Simulation summary

HSE06 predicts that the nitrogen–nitrogen complex (N_O–N_O) in o-HfO2 [Pca2_1] (charge +1, spin 1/2, on the O site with 3 Hf at a mean 2.10 Å and the O site with 3 Hf at a mean 2.10 Å, about C1 symmetry, nucleus: N with 1 N at 1.37 Å and 2 Hf at 2.05 to 2.16 Å, part of the defect and with the most spin) (remark: the electron may be partly the host's own) has an isotropic ¹⁴N hyperfine coupling a of 20.8 MHz, an axial ¹⁴N hyperfine coupling b (A∥ = a + 2b) of 28.7 MHz, a quadrupole coupling eQVzz/h of ¹⁴N of -4.55 MHz, a field-gradient asymmetry η of 0.26, a net spin on the atom (in its Voronoi cell) of 0.569 electrons and a net s spin on the atom (in its PAW sphere) of 0.014 electrons. HSE06 gives Mg on B's site next to interstitial H in BN [F-43m] (charge -1, spin 1/2, about C3v symmetry, nucleus: N with 4 B at 1.56 to 1.59 Å, 3.14 Å from the atom with the most spin, mean of 3 alike) (remark: this charge is never the stable one) an isotropic ¹⁴N hyperfine coupling a of 6.58 MHz, an axial ¹⁴N hyperfine coupling b (A∥ = a + 2b) of 0.21 MHz, a net spin on the atom (in its Voronoi cell) of 0.003 electrons, a net s spin on the atom (in its PAW sphere) of 0.002 electrons and a net p spin on the atom (in its PAW sphere) of 0.001 electrons. PBEsol on HSE06 geometries predicts that the zinc–titanium complex (Zn_Al–Ti_Al) in wurtzite AlN [P6_3mc] (charge +1, spin 1/2, about Cs symmetry, nucleus: N with 4 Al at 1.89 to 1.90 Å, 2.93 Å from the atom with the most spin) has an isotropic ¹⁴N hyperfine coupling a of 1.76 MHz, an axial ¹⁴N hyperfine coupling b (A∥ = a + 2b) of 2.76 MHz, a quadrupole coupling eQVzz/h of ¹⁴N of 0.34 MHz and a net spin on the atom (in its Voronoi cell) of 0.053 electrons. r2SCAN on HSE06 geometries gives the sulfur–lithium complex (S_N–Li_Ga) in wurtzite GaN [P6_3mc] (charge +1, spin 1, about Cs symmetry, nucleus: N with 4 Ga at 1.94 to 1.96 Å, 3.0 Å from the atom with the most spin, mean of 2 alike) (remark: in a test radical the isotropic part was over 25% off the all-electron value) an isotropic ¹⁴N hyperfine coupling a of 1.97 MHz and an axial ¹⁴N hyperfine coupling b (A∥ = a + 2b) of 1.41 MHz.